We ran r²SCAN on Hf(O$_{2}$)(SO$_{4}$) (Pnma, orthorhombic) and found that its mean Bader basin volume (Hf) is 9.5 Å³, its mean Bader basin volume (S) is 3.3 Å³ and its mean Bader basin volume (O) is 14.8 Å³.